{"compound": "slab of Ge(110) whose top-layer atoms are each capped with one H", "system": "etch step (*Ge)Ge(OH)3 + H2O(g) + NH3(g) → *GeH + Ge(OH)4(g) + NH3(g) (H2O breaking the last Ge-Ge back bond, with NH3 as the proton's relay; once the site has reacted with 2 H2O), cell area 1.36 nm²", "method": "HSE06-D3(BJ)//r2SCAN+rVV10 with a ωB97M-V cluster correction", "remark": "not checked against measurements; may include the relief of strain in an etched pit", "energy of reaction for infinitely separated reactants and products [eV]": -0.81, "relative energy of the adsorbed product state (separated reactants = 0) [eV]": -1.41, "combined desorption energy of the two volatile products [eV]": 0.60}